Q: What does LAK on r²SCAN geometries give for a Zn atom (bonded to 4 O; 3.85 Å from the defect) at an O vacancy holding one H (charge +1; as H on metal; the missing O was bonded to 1 In, 1 Ga and 2 Zn; nearest metals Zn at 1.8 Å, In at 2.2 Å, Zn at 2.3 Å, Zn at 3.0 Å and Ga at 3.1 Å) in amorphous InGaZnO4 (cooled at 3 K/ps) (remark: such values missed their lab check; a learned potential made the glass)?
A: The C_Q(⁶⁷Zn) is -12.8 MHz.